Simulation summary

Compound	Symmetry	System	Functional	Remark	Formation energy [eV per atom]
Cu4Zn4Al	I4/mmm	-	PET-MAD-S 1.6 (machine-learned potential)	-	-0.09
Al5NP4	I-4	-	PBEsol	-	-0.68
TaSn2S4Se2	C2/m	nanosheet, 1 monolayer	mBEEF	doubtful: it includes the strain energy of another functional's geometry	-0.51
Ti10AlGa	C2/m	-	r2SCAN	-	-0.19
YScC3N6	Cm	-	WC	doubtful: it includes the strain energy of another functional's geometry	-0.77
IrRh3	Pm-3m	-	r2SCAN+SOC	-	-0.02
Hf2C	R-3m	-	WC	doubtful: it includes the strain energy of another functional's geometry	-0.74
CaTlTeI	R3m	-	MACE-MPA-0 (machine-learned potential)	doubtful: it includes the strain energy of another functional's geometry	-1.22
Na2CdCl4	Cmmm	-	PET-OMAD-S (machine-learned potential)	-	-1.54
high-temperature BaGeO3	-	-	LDA	doubtful: it includes the strain energy of another functional's geometry	-2.65
Zr3Hf3Ge2P	P-62m	-	r2SCAN	-	-0.94
Sc3RhCo2	P4/mmm	-	r2SCAN	-	-0.59
La2Ni4P3	I-4m2	-	HSE06	doubtful: it includes the strain energy of another functional's geometry	-1.07
Sc8As3PSb4	I4/mmm	-	r2SCAN	-	-1.31
Cd3Zn5O8	Pm	-	r2SCAN	-	-1.43
Rb2K2OBr2	I4/mmm	-	r2SCAN	-	-1.70
V4MnAl	P4/mmm	-	PBEsol	-	-0.12
BaMgGe	Pnma	-	MACE-MPA-0 (machine-learned potential)	-	-0.49
KRhSe2	R3m	-	optB88-vdW	doubtful: it includes the strain energy of another functional's geometry	-0.79
MgZnS2	Pnma	-	PBEsol	-	-1.07
KSrSb	P63/mmc	-	WC	doubtful: it includes the strain energy of another functional's geometry	-0.80
GaAl3P2Sb2	Cm	-	TM	-	-0.20
Mg8Au3Sn2	Cmmm	-	MACE-MPA-0 (machine-learned potential)	-	-0.35
LaHS2	P21/m	-	HSE06	doubtful: it includes the strain energy of another functional's geometry	-1.59
CuAl2Se4	I-42m	-	PBEsol	-	-0.59
Ti6TeSe	Pm-3	-	MS2	doubtful: it includes the strain energy of another functional's geometry	-0.38
La2PdNiCu	P21/m	-	HSE06	doubtful: it includes the strain energy of another functional's geometry	-0.51
Fr2Ni3Te4	Fmmm	-	r2SCAN	-	-0.54
LaRu2GeN	Cmcm	-	r2SCAN	-	-0.71
MgZrPtPd	F-43m	-	r2SCAN+D3(BJ)+SOC	doubtful: it includes the strain energy of another functional's geometry	-0.90
W6Ag	R-3	-	PET-OMAD-S (machine-learned potential)	-	0.26
IrPt3Ni3	R-3	-	r2SCAN+rVV10	doubtful: it includes the strain energy of another functional's geometry	-0.01